TaS2, sheet by DFT (PBEsol) → lattice constant a 3.328 Å, height between the outermost atoms 3.066 Å
CdHgS4Zn2 (P3m1), (11-20) face, d_slab = 4.0 Å by HSE06@PBE → electron affinity 3.61 eV
N3Nb2Zr (Amm2) by DFT (r2SCAN) → density of states within about 0.4 eV of the Fermi level 0.375 states/eV per atom
Al2Si (I4/mmm), nickel substitutional on aluminum (NiAl), 1/18 substitution by MACE-MPA-0 (machine-learned potential) → substitution energy -0.99 eV
ordered Si0.5Ge0.25Sn0.25 (P3m1), indium substitutional on silicon (InSi) (next to 1 Ge and 3 Sn), 5.56% In-doped by DFT (r2SCAN) → lattice constant a 4.074 Å, lattice constant c 6.817 Å, mean distance from the doped site to its 4 nearest neighbours 2.669 Å, change in volume per atom 1.198 %
ZrTi2N2O (I4mm), (110) surface, 10.9 Å film by BLYP → density of states within about 0.2 eV of the Fermi level 0.453 states/eV per atom
GeO4Sn2Zn (Pm) by rVV10 → hole mass (harmonic mean over directions) 0.704 m_e
zinc-blende ClCu (F-43m), (110) face, d_slab = 9.4 Å by DFT (r2SCAN) → ionization potential 5.35 eV